formula & case & functional & remark & relative energy of substitutional B, referenced to the most stable B state there [eV] & energy of the B interstitial relative to the lowest-energy B configuration there [eV] \\
\hline
B grain-boundary diffusion in the (11-22)[1-100] symmetric tilt GB of HCP Ru & - & DFT-r2SCAN & this method missed its lab check & 1.96 & 0.00 \\
B diffusion along the coherent interface of Rh(111) with Ru(0001) & matched at 1:1 surface cells, rotated by 0°, Ru strained by -0.6% and -0.6% & RPBE & the same calculation in r2SCAN missed its lab check; an idealized interface & 1.31 & 0.00 \\